When Ta₂Fe₇(133) surface [Fmmm] is calculated with DFT (r2SCAN), the surface formation energy is 2.69 J/m^2. When Hf₂(CN₂)N₂ [P3̄m1] (start: r²SCAN) is calculated with GW (G0W0@r2SCAN), the theoretical band-gap energy is 3.75 eV. When Ca₂ZrO₄ [Pbam] is calculated with r2SCAN+U ΔSCF, scaled to measurement, the estimated E_abs (Ce³⁺, lowest 4f→5d) is 2.87 eV. We ran DFT (r2SCAN) on Mg₄Nb₂O₉ [P3̄c1] and found that its mean linear thermal expansion coefficient at room temperature within the full quasi-harmonic approximation (r2SCAN) is 8.8 10⁻⁶/K and its absolute ratio of negative- to positive-Grüneisen mode contributions to thermal expansion at room temperature, calculated with r²SCAN is 0.00 %. When Ag₂In₂Te₃Se [C2] is calculated with r2SCAN+rVV10, the formation energy is -0.36 eV per atom. We ran r2SCAN+D4 on TaTeS [P3̄m1] and found that its E_exfol is 18.5 meV/Å² and its non-dispersion part of the exfoliation energy is 5.1 meV/Å². We ran r2SCAN+rVV10 on Ta2GaC MAX phase [P63/mmc] and found that its cell volume per atom is 14.1 Å^3/atom. When Cu₄Ag [P4/nmm] is calculated with DFT (r2SCAN), the formation energy is 0.05 eV per atom. We ran r2SCAN+rVV10 on Li₃Ba₂NbN₄ [C2/c] and found that its net magnetic moment μ is 0.00 μB per atom. When CrTaO4 [Cmmm] is calculated with r2SCAN+U, the maximum on-site magnetic moment is 2.45 μB, the magnetization is 0.00 T and the energy of the lowest non-ferromagnetic order relative to the ferromagnetic state is -6 meV per magnetic atom. We ran DFT (r2SCAN) on Hf₂VAl₃ [R3̄m] and found that its maximum on-site magnetic moment is 1.90 μB, its magnetization is 0.00 T, its abs(P(E_F)) is 0.00 % and its energy of the lowest non-ferromagnetic order relative to the ferromagnetic state is -288 meV per magnetic atom. When the (111) surface of TiNbB2 [Amm2] is calculated with DFT (r2SCAN), the surface formation energy is 3.03 J/m^2.